Computed values

Crystal	Symmetry	Method	Result
manganese thiochromite	C2/m	r2SCAN meta-GGA	nearest-neighbour bond length d(Cr–S) 2.38 Å; nearest-neighbour bond length d(Mn–S) 2.51 Å
Na<sub>3</sub>VOS<sub>3</sub>	Cmc2<sub>1</sub>	r2SCAN meta-GGA	formation energy per atom -1.57 eV per atom